According to optPBE-vdW, YKSTe [R3m] has a volume per atom of 31 Å^3/atom. At the PET-OMAD-S (machine-learned potential) level, ordered MgSe0.5Te0.5 [R-3m, No. 166] (under 4 GPa pressure) shows a volume per atom of 22 Å^3/atom. At the r2SCAN meta-GGA level, BaCF [C2/m] (-1.2% biaxial strain in the (001) plane) shows a volume per atom of 21 Å^3/atom. At the HISS level, strontium gold phosphide (SrAuP) [P63/mmc, No. 194] shows a volume per atom of 23 Å^3/atom. According to r2SCAN meta-GGA, intermetallic ScZnCoGa [F-43m, No. 216] has a volume per atom of 14 Å^3/atom. According to PBEsol+U, As2CuO2Y2Zn [P-4m2, No. 115] has a volume per atom of 16 Å^3/atom. At the r2SCAN meta-GGA level, intermetallic Ti2Ru3Ga [P4/mmm, No. 123] shows a volume per atom of 14 Å^3/atom. At the TM level, AlB4N5 [I-4m2, No. 119] shows a volume per atom of 7 Å^3/atom.